Computed values

Q: What does r²SCAN give for the (213) CuSiP2 surface (#122)?
A: The γ_surf is 0.90 J m⁻².

Task: estimate the HSEsol result for K3BiCl6 (P21/c) (no spin).
Answer: mean atomic volume 30.2 Å3/atom

Q: What does r²SCAN give for InMo(PO4)3 (#148)?
A: The calculated electronic band gap is 2.11 eV.

Q: What does r²SCAN give for ordered Sn0.1Ge0.7Si0.2 (#4)?
A: The ΔEf is 0.04 eV atom⁻¹.

Task: estimate the r²SCAN result for the (001) FeCo2Si3 surface (#19).
Answer: electron work function 4.55 eV

Task: estimate the r²SCAN result for IrPtAlSi3 (#160).
Answer: ΔEf -0.65 eV atom⁻¹

Task: estimate the r2SCAN+U result for ordered W0.5Mo0.5O3 (#4).
Answer: ΔEf -2.05 eV atom⁻¹

Task: estimate the r²SCAN result for Cu2CoGe (Pmmn).
Answer: modulus of elasticity in shear 52 GPa and E-modulus 140 GPa

Q: What does HSE give for ScAl3N4 (Pmn21)?
A: The calculated minimum direct energy gap is 5.05 eV.

Task: estimate the r2SCAN+rVV10 result for La4Pd2ThTe8 (C2).
Answer: bulk modulus 53 GPa

Q: What does r2SCAN+rVV10 give for the (20-1) surface of Se5S (C2)?
A: The γ_surf is 0.22 J m⁻².

Q: What does HSE give for ordered Mg0.5Zn0.5Te (#115)?
A: The calculated electronic band gap is 2.54 eV.

Task: estimate the r²SCAN result for the (100) MgHfN2 surface (#141).
Answer: valence band maximum below the vacuum level 4.14 eV

Q: What does r²SCAN give for the (10-12) surface of Ca23PtSb8(BO3)8 (P-6m2) (remark: may be polar)?
A: The γ_surf is 0.90 J m⁻².

Q: What does the study of adsorption in HSE06 (starting from r2SCAN's structures) give for the (10-14) ordered Zr0.5Ti0.5C surface (#166)?
A: The HSE06 ΔE_ads(H) is -0.81 eV, the HSE06 ΔE_ads(N) is -0.38 eV and the HSE06 adsorption energy difference ΔE_H* − ΔE_N* is -0.44 eV.

Task: estimate the r²SCAN result for the (010) LiTi2TaN4 surface (#51).
Answer: γ_surf 1.38 J m⁻²